Computed values

1. bare Mo(110), surface Mo atom (bonded to 10 Mo, and to Si and C of the adsorbate; 0.1 Å above the adsorbate-free surface's top heavy atom) beside the adsorbed product of the step SiMe3* → SiMe2* + Me* (earlier: SiMe3(NMe2) dissociates at its bond to NMe2), coverage 0.89 per nm²: RPBE ΔSCF on r²SCAN+rVV10 geometries (remark: its lab check passed, but had no case like this; the product may have lower forms) Mo 3d5/2 core-level binding energy (CLBE, Fermi-level reference, aligned to one measured peak) 227.74 eV, Mo 3d5/2 binding energy shift relative to the substrate peak -0.16 eV
2. a-Al$_{2}$O$_{3}$ between molybdenum (110) contacts, Mo atom (bonded to 1 O at 2.41 Å and 10 Mo at 2.60 to 3.25 Å; in the electrode's outer plane) in a stack: LAK ΔSCF on r²SCAN geometries (remark: atoms' shifts narrowly missed their lab check; one small model of the interface; the stack has a lower, rebuilt form) Mo 3d5/2 core-electron binding energy (CEBE) from the Fermi level, with one-line calibration to experiment 228.08 eV, Mo 3d core-level shift relative to the mean binding energy inside the electrode -0.04 eV